Calculations on a surface Cu atom (bonded to 7 Cu, and to Cl of the adsorbate; 0.1 Å above the adsorbate-free surface's top heavy atom; one of 2 alike) beside the adsorbed product of the step SiH2Cl2 → SiH2Cl* + Cl* on clean (110) surface of copper (areal coverage of 0.93 per square nanometer) with PBEsol ΔSCF on r2SCAN+rVV10 geometries (remark: its lab check passed, but had no case like this; the product may have lower forms) yield a Cu 2p3/2 core-level binding energy (CLBE, Fermi-level reference, aligned to one measured peak) of 932.39 eV and a Cu 2p3/2 relative binding energy (substrate line set to zero) of -0.42 eV.
Calculations on a surface Cu atom (bonded to O, and to F of the adsorbate; 0.7 Å below the adsorbate-free surface's top heavy atom) beside reacted HF (split into F (on Cu) and H (on O)) on bare Cu2O (111) substrate (areal coverage of 0.81 per square nanometer) with PBEsol ΔSCF on r2SCAN+rVV10 geometries (remark: its lab check passed, but had no case like this; another termination may be more stable; the surface is metastable, as it has a lower form; includes a rearrangement of the slab; its calibration, in a metal, may not carry over; other products may be lower; less sure for a transition metal in a compound) yield a Cu 2p3/2 core ionization energy (relative to the vacuum level of the surface with no adsorbate, calibrated using one experimental peak) of 937.37 eV.